DFT results

MgZnSSe (P3m1) was studied in DFT-PBEsol, where its electron band mass equals 0.17 m0.
ordered Mg<sub>0.4</sub>Zn<sub>0.6</sub>O (Imm2) was studied in r²SCAN+D3(BJ), where its electron band mass equals 0.28 m0.
Within DFT-PBEsol, Pb4SSeTe2 (R3m, No. 160) is found to have an electron band mass of 0.66 m0.
Within DFT-PBE, InGaAl2O6 (Cm) (+1% (001) biaxial strain, out-of-plane dimension fixed) is found to have an electron band mass of 0.27 m0.
Within PBE+D3(BJ), SnPtS<sub>4</sub> (C2/m) ((001) biaxial strain, ε<sub>∥</sub> = +3%, ε<sub>⊥</sub> = 0) is found to have an electron band mass of 0.45 m0.
Sc<sub>2</sub>In<sub>2</sub>GaN<sub>5</sub> (Cm) (+4.5% shear deformation between [100] and [010]) was studied in DFT (r2SCAN), where its electron band mass equals 0.22 m0.
Within DFT-PBE, ScGa<sub>2</sub>AlO<sub>6</sub> (R3) is found to have an electron band mass of 0.38 m0.
When unstrained SiC (zincblende, F-43m) is measured, the electron mass is 0.31 m_e. 3C-silicon carbide ((001) biaxial strain, ε<sub>∥</sub> = +1.5%, ε<sub>⊥</sub> = 0) was studied in PBEsol+D3, where its electron band mass equals 0.30 m0.
AgHgPS3 (Cc) was studied in DFT-PBEsol, where its electron band mass equals 0.46 m0.
Within optB88-vdW, HfSiC<sub>2</sub> (P3m1) (-1% biaxial strain parallel to (11-20)) is found to have an electron band mass of 0.56 m0.
BaPbZr<sub>2</sub>O<sub>6</sub> (Amm2) was studied in DFT-PBEsol, where its electron band mass equals 0.62 m0.
BaSrSb4O12 (P2/m) was studied in DFT-PBEsol, where its electron band mass equals 0.41 m0.